Simulation summary

NbTaC2 [P-6], (0001) biaxial strain, ε = +3% by GGA-PBE -> density of states within about 0.4 eV of the Fermi level 0.552 states/eV per atom
Cd6Mg2S3Se5 [Cm] by MACE-MPA-0 (machine-learned potential) -> bulk modulus 43 GPa
GaAlIn2P3As [Pmm2], at 2 GPa by r²SCAN -> static permittivity 11.6
A-La2O3, uniaxial strain ε = +1% along [0001] by PBE+D3(BJ) (remark: doubtful) -> mean electron mass 1.50 electron masses